Calculated properties

## CH<sub>3</sub>CH(CH<sub>3</sub>)OH(ads) → CH<sub>3</sub>C(CH<sub>3</sub>)OH(ads) + H(ads) on Ru(0001) at a PhEt precoverage of 1.3 nm⁻², 1.59 nm² cell, PhEt: ethylbenzene
harmonic transition-state theory on r2SCAN+rVV10//rev-vdW-DF2 results
remark: the same calculation in rev-vdW-DF2 missed its lab check on clean surfaces' barriers; may be too fast, as any rise to the separated fragments isn't counted
log10 of the forward rate constant in s⁻¹ (200 °C): 6.2
log10 of the forward rate constant in s⁻¹ (300 °C): 7.3
log10 of the forward rate constant in s⁻¹ (400 °C): 8.0

## reaction Mo(PF3)* → Mo* + PF3* on Mo/Si-terminated tetragonal MoSi2(110)
harmonic transition-state theory on rev-vdW-DF2 results
remark: this method missed its lab check on barriers; a ligand is bound by another atom than usual; the saddle has no imaginary mode on a rigid slab
log10 of the forward rate constant in s⁻¹ (200 °C): 10.5
log10 of the forward rate constant in s⁻¹ (300 °C): 10.9
log10 of the forward rate constant in s⁻¹ (400 °C): 11.1

## the reaction ScCp3* → Sc(cyclo[CCHCHCHCH])Cp2* + H* on Sc/Si-terminated ScSi(010) (axes c < a < b)
harmonic transition-state theory on r2SCAN+rVV10//rev-vdW-DF2 results
remark: the same calculation in rev-vdW-DF2 missed its lab check on barriers; an adsorbate's ring lies on the surface, and has nearly left its metal
log10 of the forward rate constant in s⁻¹ (200 °C): 9.9
log10 of the forward rate constant in s⁻¹ (300 °C): 10.4
log10 of the forward rate constant in s⁻¹ (400 °C): 10.8
log10 of the backward rate constant in s⁻¹ (300 °C, per site at unit coverages): 2.3

## IrCl(CO)<sub>3</sub>* → Ir(CO)<sub>3</sub>* + Cl* on Al/Ir-terminated IrAl(110) with 3.9 preadsorbed C<sub>2</sub>H<sub>5</sub> per nm², 1.02 nm² surface supercell
harmonic transition-state theory on RPBE//rev-vdW-DF2 results
remark: the saddle has no imaginary mode on a rigid slab; may be too fast, as any rise to the separated fragments isn't counted
log10 of the forward rate constant in s⁻¹ (200 °C): 10.0
log10 of the forward rate constant in s⁻¹ (300 °C): 10.5
log10 of the forward rate constant in s⁻¹ (400 °C): 10.8

## reaction IrCl(CO)3* → Ir(CO)3* + Cl* on Si-terminated IrSi(011) (axes b < a < c) precovered with 7.6 Cl per nm², 1.57 nm² surface supercell
harmonic transition-state theory on RPBE//rev-vdW-DF2 results
remark: a bond is so stretched that an adsorbate may be little more than its pieces; the layer rearranges into a higher form than its reference, and a lower one may exist; an adsorbed state may be short-lived; it may split as it lands; the barrier may be far too high, as the path may not begin at the reactant's lowest pose; may be too fast, as any rise to the separated fragments isn't counted; the reactant is unbound in this method, so this means little
log10 of the forward rate constant in s⁻¹ (200 °C): 2.1
log10 of the forward rate constant in s⁻¹ (300 °C): 3.9
log10 of the forward rate constant in s⁻¹ (400 °C): 5.2

## the reaction Mo(CH2CHCH2)Cp(CO)2* → Mo(CH2CCH2)Cp(CO)2* + H* on Mo(321) precovered with 10.8 NH per nm², 1.67 nm² cell
harmonic transition-state theory on optB88-vdW//rev-vdW-DF2 results
remark: the same calculation in rev-vdW-DF2 missed its lab check on clean surfaces' barriers; an adsorbed state may be short-lived; it may split as it lands; may be too fast, as any rise to the separated fragments isn't counted
log10 of the forward rate constant in s⁻¹ (200 °C): 1.4
log10 of the forward rate constant in s⁻¹ (300 °C): 3.3
log10 of the forward rate constant in s⁻¹ (400 °C): 4.7

## elementary step AlH(CH<sub>3</sub>)I* → Al(CH<sub>3</sub>)I* + H* on the Al/Cu-terminated η2-CuAl(001) surface, with cell axes ordered b < c < a
harmonic transition-state theory on RPBE//rev-vdW-DF2 results
remark: no saddle was found on the path
log10 of the forward rate constant in s⁻¹ (200 °C): 8.3
log10 of the forward rate constant in s⁻¹ (300 °C): 9.4
log10 of the forward rate constant in s⁻¹ (400 °C): 10.1
log10 of the backward rate constant in s⁻¹ (300 °C, per site at unit coverages): 11.3
log10 of the reaction probability per collision from the gas (300 °C): 0.0

## reaction Ir(CH2CHCHCH2)(Cp)* + O* → Ir(cyclo[CCHCHCHCH])(CH2CHCHCH2)* + OH* on Ir(211) precovered with 7.7 O per nm², 1.82 nm² surface supercell
harmonic transition-state theory on rev-vdW-DF2 results
remark: this method missed its lab check on clean surfaces' barriers; may be too fast, as any rise to the separated fragments isn't counted
log10 of the forward rate constant in s⁻¹ (200 °C, per site at unit coverages): 4.6
log10 of the forward rate constant in s⁻¹ (300 °C, per site at unit coverages): 6.0
log10 of the forward rate constant in s⁻¹ (400 °C, per site at unit coverages): 6.9

## reaction Si2Cl6* → 2 SiCl3* on Co/Si-terminated CoSi(100) precovered with 1.9 (Cp) per nm², 1.56 nm² surface supercell
harmonic transition-state theory on rev-vdW-DF2 results
remark: this method missed its lab check on clean surfaces' barriers; the barrier may be far too high, as the path may not begin at the reactant's lowest pose; may be too fast, as any rise to the separated fragments isn't counted
log10 of the forward rate constant in s⁻¹ (200 °C): -2.3
log10 of the forward rate constant in s⁻¹ (300 °C): 0.3
log10 of the forward rate constant in s⁻¹ (400 °C): 2.2
log10 of the reaction probability per collision from the gas (300 °C, if the layer doesn't block it): -1.0

## reaction NiI* → Ni* + I* on Ni/Si-terminated NiSi(010) (axes b < a < c)
harmonic transition-state theory on optB88-vdW//rev-vdW-DF2 results
remark: the same calculation in rev-vdW-DF2 missed its lab check on barriers
log10 of the forward rate constant in s⁻¹ (200 °C): 9.5
log10 of the forward rate constant in s⁻¹ (300 °C): 10.0
log10 of the forward rate constant in s⁻¹ (400 °C): 10.4
log10 of the backward rate constant in s⁻¹ (300 °C, per site at unit coverages): 11.4

## reaction Si<sub>2</sub>H<sub>6</sub>* → 2 SiH<sub>3</sub>* on Si-terminated tetragonal WSi<sub>2</sub>(112) precovered with 8.0 Cl per nm², 1.24 nm² surface supercell
harmonic transition-state theory on RPBE//rev-vdW-DF2 results
remark: the surface itself rearranges; the layer has a lower arrangement that the search missed; may include a further rebuilding of the surface; no saddle, and the path may rise further; the reactant is unbound in this method, so this means little
log10 of the forward rate constant in s⁻¹ (200 °C): -15.5
log10 of the forward rate constant in s⁻¹ (300 °C): -10.3
log10 of the forward rate constant in s⁻¹ (400 °C): -6.5

## C2* → 2 C* on the Rh(100) surface
harmonic transition-state theory on RPBE//rev-vdW-DF2 results
log10 of the forward rate constant in s⁻¹ (200 °C): 3.7
log10 of the forward rate constant in s⁻¹ (300 °C): 5.2
log10 of the forward rate constant in s⁻¹ (400 °C): 6.3
log10 of the backward rate constant in s⁻¹ (300 °C, per site at unit coverages): -9.9